1. Ag2CuPS4 (I-4): DFT-r2SCAN reciprocal of the direction-averaged inverse hole effective mass 0.892 m₀
2. GeBiTe3 (P-31m), sheet, 4 layers: DFT (LDA) reciprocal of the direction-averaged inverse hole effective mass 0.621 m₀
3. ordered WTe1.25S0.75 (Cm): DFT-r2SCAN reciprocal of the direction-averaged inverse hole effective mass 1.470 m₀
4. TiSiO4 (P63mc): DFT-PBEsol (remark: doubtful) reciprocal of the direction-averaged inverse hole effective mass 1.775 m₀
5. ordered In0.5GaAl0.5Se3 (C2/c): DFT-PBEsol reciprocal of the direction-averaged inverse hole effective mass 0.349 m₀, arithmetic mean of the Voigt and Reuss shear moduli 23.87 GPa, polycrystalline Young's modulus (Hill) 62.79 GPa, Poisson's ratio (Voigt–Reuss–Hill average) 0.315, longitudinal sound velocity vl (polycrystalline) 4.077 km/s
6. gamma-H4NBr: mBEEF (remark: doubtful) reciprocal of the direction-averaged inverse hole effective mass 1.475 m₀
7. ordered Al2S2Te0.5Se0.5 (Cm): rev-vdW-DF2 reciprocal of the direction-averaged inverse hole effective mass 0.402 m₀, arithmetic mean of the Voigt and Reuss shear moduli 18.62 GPa, polycrystalline Young's modulus (Hill) 46.77 GPa, Γ-point frequency of the computational cell's topmost phonon branch 472.2 cm-1, formation energy referenced to the C2/m phases of Al2S2Se and Al2S2Te 4.729 meV per atom, Poisson's ratio (Voigt–Reuss–Hill average) 0.256
8. YSc3AlN5 (Imm2): DFT-r2SCAN reciprocal of the direction-averaged inverse hole effective mass 0.390 m₀
9. Ga8SeS7 (Cm): r2SCAN+D3(BJ) reciprocal of the direction-averaged inverse hole effective mass 0.455 m₀, formation energy referenced to the P-6m2 phases of GaSe and GaS 3.638 meV per atom
10. Sc2AlNbO7 (Cm): r2SCAN+rVV10 (remark: doubtful) reciprocal of the direction-averaged inverse hole effective mass 3.556 m₀
11. RhSbS3 (P21/m): mTASK (remark: doubtful: the gap is so narrow that the bands may be inverted) reciprocal of the direction-averaged inverse hole effective mass 0.744 m₀
12. Tl2HSBr (P21/m): N12 reciprocal of the direction-averaged inverse hole effective mass 0.924 m₀
13. Ta3TeI7 (P63mc): HSE06+D3(BJ) (remark: doubtful) reciprocal of the direction-averaged inverse hole effective mass 2.914 m₀
14. ordered In0.8Ga0.2P0.8As0.2 (Imm2): DFT-PBEsol reciprocal of the direction-averaged inverse hole effective mass 0.109 m₀, arithmetic mean of the Voigt and Reuss shear moduli 33.44 GPa, polycrystalline Young's modulus (Hill) 86.02 GPa, Poisson's ratio (Voigt–Reuss–Hill average) 0.286, estimated Vickers hardness (empirical correlation) 5.049 GPa
15. Al6AsN5 (P31m): DFT-HSE06 (remark: doubtful) reciprocal of the direction-averaged inverse hole effective mass 1.603 m₀
16. RbKN6 (I422): DFT-PBEsol reciprocal of the direction-averaged inverse hole effective mass 1.624 m₀, arithmetic mean of the Voigt and Reuss shear moduli 11.18 GPa, polycrystalline Young's modulus (Hill) 28.53 GPa, Γ-point frequency of the computational cell's topmost phonon branch 2166 cm-1, formation energy referenced to the I4/mcm phases of KN3 and RbN3 3.958 meV per atom, Poisson's ratio (Voigt–Reuss–Hill average) 0.276
17. NaTaBr6 (C2/m), 2D sheet, number of layers: 2: r2SCAN+D3(BJ) (remark: doubtful) reciprocal of the direction-averaged inverse hole effective mass 2.249 m₀
18. GeBi2Se4 (R-3m): r2SCAN+rVV10 reciprocal of the direction-averaged inverse hole effective mass 0.268 m₀
19. RbIBr2 (C2/m): DFT-HSE06 (remark: doubtful) reciprocal of the direction-averaged inverse hole effective mass 1.465 m₀
20. ordered SrS0.25Se0.75 (P2/c): DFT-r2SCAN reciprocal of the direction-averaged inverse hole effective mass 0.495 m₀
21. La2FeAlO6 (I4/m): HISS (remark: not the ground state) reciprocal of the direction-averaged inverse hole effective mass 1.547 m₀, largest on-site spin moment 4.211 Bohr magnetons
22. Mg2HgZn2Se5 (I-4m2): DFT-PBEsol reciprocal of the direction-averaged inverse hole effective mass 0.297 m₀, arithmetic mean of the Voigt and Reuss shear moduli 18.89 GPa, polycrystalline Young's modulus (Hill) 50.81 GPa, elastic constant C11 86.06 GPa, elastic constant C12 29.86 GPa
23. ordered TaTe4I0.5Cl0.5 (P1): r2SCAN+D3(BJ) reciprocal of the direction-averaged inverse hole effective mass 0.627 m₀, formation energy referenced to the P-1 phases of TaTe4I and TaTe4Cl 5.638 meV per atom
24. CsBiSTe (R3m): DFT (LDA) (remark: doubtful) reciprocal of the direction-averaged inverse hole effective mass 0.641 m₀